Zn$_{3}$Cu$_{2}$Sc$_{2}$ (space group C2/m, No. 12), aluminum on the zinc site (Al$_\text{Zn}$) (12-fold site), 1-in-12 replacement / DFT-PBEsol / near-Fermi-level density of states (DOS, window half-width ≈ 0.4 eV): 0.604 states/eV per atom
In$_{4}$Ag$_{2}$PdLa(10$\bar{1}$0) surface (space group R$\bar{3}$m, No. 166), 6.7-Å-thick slab / DFT-PBEsol / vacuum work function: 4.01 eV
Cr$_{2}$W$_{3}$ (space group P4/mmm, No. 123) / DFT-PBEsol (remark: without LO-TO splitting) / top zone-centre optical mode: 330 1/cm
Rh (space group R$\bar{3}$m, No. 166) / r2SCAN+SOC / near-Fermi-level density of states (DOS, window half-width ≈ 0.2 eV): 1.481 states/eV per atom / average v$_{F}$: 4.016 10⁵ m/s
IrSc$_{6}$Sb$_{2}$ (space group P$\bar{6}$2m, No. 189) / DFT-HSE06 / near-Fermi-level density of states (DOS, window half-width ≈ 0.2 eV): 0.820 states/eV per atom
TiO (space group Pm, No. 6), nitrogen on the oxygen site (N$_\text{O}$) (site 1 of 9), 1-in-18 replacement / DFT-r2SCAN / length of lattice vector a: 7.658 Å / lattice parameter b: 2.855 Å / lattice parameter c: 8.702 Å / mean distance between the dopant and its 5 nearest neighbours: 2.031 Å / volume change per atom: 0.043 %
InTlKF$_{7}$ (space group Amm2, No. 38) / PET-MAD-S 1.6 (machine-learned potential) / highest Γ-point phonon frequency of the simulation cell: 532.1 1/cm
Cu$_{3}$Ag$_{5}$ (space group R$\bar{3}$m, No. 166) / DFT-PBEsol / ΔH$_{f}$: 0.10 eV/atom